Computed values

Compound; Symmetry; System; Theory; Surface energy γ [J/m2]
(CS₂)(S₁₂); R3̄m, rhombohedral; (101̄2) slab; r2SCAN+rVV10; 0.14